Calculated properties

Task: estimate the HSE06 hybrid DFT result for an Al–N defect pair (Al$_\text{Hf}$–N$_\text{O}$) in monoclinic hafnium(IV) oxide (charge -1, spin 1/2, on the O site with 3 Hf at a mean 2.08 Å, about C1 symmetry, nucleus: Hf with 6 O at 2.03 to 2.28 Å and 1 N at 2.17 Å, 2.17 Å from the atom with the most spin) (remark: this charge is never the stable one; the isotropic part lacks core polarization).
Answer: ¹⁷⁷Hf A-tensor eigenvalue of smallest magnitude -25.0 MHz, ¹⁷⁷Hf principal hyperfine coupling constant (middle by magnitude) -27.6 MHz and principal component of A(¹⁷⁷Hf) with the largest absolute value -29.2 MHz